{"compound": "Li5NCl2", "space_group": "R-3m, no. 166", "system": "(11-20) face, 9.0 Å thin film", "method": "r2SCAN meta-GGA", "mean distance to the nearest neighbour [Å]": 2.118, "distance between the film's outermost nuclei [Å]": 7.474, "shortest distance between two atoms [Å]": 1.865}
{"compound": "InScY2N4", "space_group": "R-3m, no. 166", "method": "DFT (PBEsol)", "mean electron effective mass [electron masses]": 0.39}
{"compound": "TiHfCs2Br6", "space_group": "P-3m1, no. 164", "method": "PET-OMat-S (machine-learned potential)", "bulk modulus [GPa]": 13}
{"compound": "GaIn5Se4S2", "space_group": "Cm, no. 8", "system": "nanosheet, 2-layer-thick film", "method": "r2SCAN+D3(BJ)", "ionization potential [eV]": 6.02}
{"compound": "Hf2CN", "space_group": "R-3m", "system": "Zr substituting for Hf (next to 6 C), under -0.5% of biaxial strain in the (0001) plane ({111} on the underlying cubic axes), 25% Zr", "method": "DFT (PBE)", "density of states within about 0.4 eV of the Fermi level [states/eV per atom]": 0.242}
{"compound": "CuCdTh4", "space_group": "I422, no. 97", "method": "DFT (PBEsol)", "density of states within about 0.4 eV of the Fermi level [states/eV per atom]": 1.176, "energy of mixing from Th2Cu and Th2Cd in the I4/mcm structure [meV/atom]": 33.78}
{"compound": "W2S3Se", "space_group": "Pm, no. 6", "system": "nanosheet, 1-layer-thick film", "method": "vdW-DF", "cleavage energy [J/m²]": 0.31}
{"compound": "Cr3Ge2", "space_group": "P-6m2", "system": "Si substituting for Ge (3-fold site), 1 in 12", "method": "LAK", "density of states within about 0.4 eV of the Fermi level [states/eV per atom]": 0.669}